{"compound": "CaMgCu", "space_group": "P21/c", "system": "(110) surface, 8.3 Å film", "method": "DFT (PBEsol)", "density of states within about 0.2 eV of the Fermi level [states/eV per atom]": 0.599}
{"compound": "CaMg3(0001) surface", "space_group": "P63/mmc, no. 194", "system": "10.6 Å film", "method": "optB88-vdW", "remark": "doubtful", "density of states within about 0.2 eV of the Fermi level [states/eV per atom]": 0.607}
{"compound": "HfNb2Mo", "space_group": "P4/mmm", "system": "(110) surface, 9.1 Å film", "method": "r2SCAN+SOC", "density of states within about 0.2 eV of the Fermi level [states/eV per atom]": 0.898}
{"compound": "AgIrSc2(110) surface", "space_group": "Fm-3m, no. 225", "system": "4.6 Å film", "method": "DFT (PBEsol)", "density of states within about 0.2 eV of the Fermi level [states/eV per atom]": 0.909}
{"compound": "NiSiZr", "space_group": "P4/nmm, no. 129", "method": "r2SCAN+rVV10", "density of states within about 0.2 eV of the Fermi level [states/eV per atom]": 0.548}
{"compound": "C49-titanium disilicide(110) surface", "system": "17.0 Å film", "method": "HSE06 hybrid DFT", "density of states within about 0.2 eV of the Fermi level [states/eV per atom]": 0.219}
{"compound": "Al4MgY", "system": "film with its surfaces parallel to the (100) planes, about 9 Å thick ({11-20} on the underlying hexagonal axes)", "method": "DFT (PBEsol)", "density of states within about 0.2 eV of the Fermi level [states/eV per atom]": 0.500}
{"compound": "TeY5", "system": "film with its surfaces parallel to the (110) planes, about 13 Å thick", "method": "HSE06 hybrid DFT", "density of states within about 0.2 eV of the Fermi level [states/eV per atom]": 1.000}